First-principles data

| compound | space group | system | method | result | expt. |
|---|---|---|---|---|---|
| AgCu2Al | P3m1 | P = 5 GPa | DFT (PBEsol) | change in volume -3.313 % | - |
| rhombohedral BiFeO3 | R3c | P = 6 GPa | hybrid DFT (HSE06) | calculated smallest direct gap 3.349 eV; largest spin moment on one atom 4.116 μB | BiFeO3 (perovskite, R3c) at ambient pressure: ordered moment = 3.7 μB (for Fe, neutron diffraction) |
| ordered Sn0.5Ge0.5Se | Pmn2_1 | - | rev-vdW-DF2 | lattice constant a 4.031 Å; lattice constant b 11.28 Å; lattice constant c 4.457 Å; density 5.723 g/cm³; mean distance to the nearest neighbour 2.688 Å | - |
| W3Ag2 | Fmmm | +2.4% biaxial strain in the (100) plane, other dimensions held | EAM (force field) | energy relative to the unstrained cell 20.80 meV/atom; mean in-plane stress, positive in tension 7.596 GPa | - |
| Sr3Mn2O8 | R-3m | - | PET-OMat-S (machine-learned potential) | bulk modulus 78 GPa | - |
| ZrNbMn | Imma | uniaxial strain ε = -1.6% along [001] | DFT (PBE) | magnetic moment 0.1 μB/atom | - |
| W2CAl | R-3m | on the lattice of W2CSi | DFT (PBEsol) | density of states within about 0.2 eV of the Fermi level 0.865 states/eV per atom; mean Fermi velocity 3.690 10⁵ m/s | - |
| Ga3BSb4 | P3m1 | - | DFT (PBEsol) | formation energy 0.1 eV/atom | - |